DFT results

[LDA] Y6Te3Se2 (space group C2/m), P(Se) defect, 1 out of 6: DOS within ~0.4 eV of EF = 0.633 states/eV per atom
[optPBE-vdW] Ni3Au4 (space group I4/mmm), Pd substituting for Au (13-fold site), 1 in 20: DOS within ~0.4 eV of EF = 1.185 states/eV per atom, spin polarisation near the Fermi level = -27.42 %, total magnetic moment per cell = 5.139 μB, largest single-site spin moment (m_max) = 0.533 μB
[r2SCAN+SOC] Ti5NbAl2C4 (space group P-3m1), Pb substituting for Al, 25% Pb: DOS within ~0.4 eV of EF = 0.326 states/eV per atom
[LDA] TaMn4Rh (space group F-43m), vanadium at the Mn position, 1 out of 16 (remark: doubtful: the average over energy may be far from the value at the Fermi level itself, and can even change the other way): DOS within ~0.4 eV of EF = 1.274 states/eV per atom